First-principles data

Calculations on Y3TaO7 (space group C2221) with HSE yield a net spin moment of 0.00 μ_B/atom.
Calculations on an interstitial Zn atom (Zn_i) in monoclinic palladium diselenide with the study of a defect (r2SCAN, against HSE06's band edges) yield an E_f(defect) at EF = (EV + EC)/2 for the most favorable chemical potentials of 1.18 eV and a midgap interstitial formation energy E_form relative to the elemental phase of -0.34 eV.
With GGA-PBEsol, we obtain for orthorhombic NaCdBi (space group Pnma) an E_f of -0.24 eV atom⁻¹.
Calculations on cubic ScHf7O16 (space group Fm-3m) with r²SCAN yield a bulk modulus B0 of 258 GPa.